Calculated properties

Q: What does r2SCAN+rVV10 give for trigonal HfS2(0001) with a hexagonal MoS2(0001) overlayer?
A: The work of separation is 0.289 J/m², the shortest distance across is 3.39 Å and the interface dipole is -0.00803 eV.

Task: estimate the r2SCAN+rVV10 result for orthorhombic CaCl2(010) with a rock-salt LiF(100) overlayer, coincidence cell 3.
Answer: work of separation 0.134 J/m², shortest distance across 2.42 Å and interface dipole -2.47 eV

Task: estimate the r2SCAN+rVV10 result for chalcopyrite AgInTe2(001) with a tetragonal ZnF2(110) overlayer, coincidence cell 2.
Answer: work of separation 0.686 J/m², shortest distance across 2.16 Å and interface dipole 0.206 eV

Task: estimate the r2SCAN+rVV10 result for cubic ZnS(110) with a cubic GaN(110) overlayer.
Answer: work of separation 0.869 J/m², shortest distance across 2.03 Å and interface dipole -0.460 eV

Task: estimate the r2SCAN+rVV10 result for zircon-type NbBO4(110) with a tetragonal SnO2(100) overlayer.
Answer: work of separation 1.77 J/m², shortest distance across 1.97 Å and interface dipole 0.218 eV

Q: What does r2SCAN+rVV10 give for cubic SrTiO3(100) with a cubic NaBr(100) overlayer?
A: The work of separation is 0.650 J/m², the shortest distance across is 2.47 Å and the interface dipole is 0.839 eV.

Q: What does r2SCAN+rVV10 give for tetragonal PrOI(001) with a cubic NaBr(100) overlayer?
A: The work of separation is 0.261 J/m², the shortest distance across is 3.27 Å and the interface dipole is 0.103 eV.

Q: What does r2SCAN+rVV10 give for P63mc AlN(10-10) on P63/mmc BN(0001)?
A: The work of separation is 0.371 J/m², the shortest distance across is 1.70 Å and the interface dipole is 0.264 eV.

Task: estimate the r2SCAN+rVV10 result for P-3m1 MgCl2(0001) on P63/mmc BN(0001).
Answer: work of separation 0.244 J/m², shortest distance across 3.39 Å and interface dipole 0.0960 eV

Task: estimate the r2SCAN+rVV10 result for Fm-3m Pt(111) on F-43m AlSb(111)B, fit 3 (remark: this method failed a lab check: work of separation).
Answer: work of separation 3.55 J/m²

Task: estimate the r2SCAN+rVV10 result for chalcopyrite AgAlTe2(110) with a tetragonal MgF2(100) overlayer.
Answer: work of separation 0.425 J/m², shortest distance across 1.85 Å and interface dipole 0.0302 eV

Q: What does r2SCAN+rVV10 give for Fm-3m MgO(100) on Pnnm FeSe2(010), fit 2?
A: The work of separation is 0.386 J/m², the shortest distance across is 2.90 Å and the interface dipole is -0.262 eV.